DFT results

formula & symmetry & theory & result \\
\hline
Zr$_{4}$Ni$_{3}$Cu & Pmm2 & r²SCAN & shortest Ni–Cu distance 2.58 angstrom; shortest Ni–Ni bond length 2.62 angstrom; shortest Zr–Ni distance 2.67 angstrom; shortest Zr–Cu distance 2.70 angstrom \\
KHfSe$_{2}$F & P2$_{1}$/m & r²SCAN+rVV10 & m$_{e}$* along b 0.23 m0; electron effective mass along [001] 4.2 m0 \\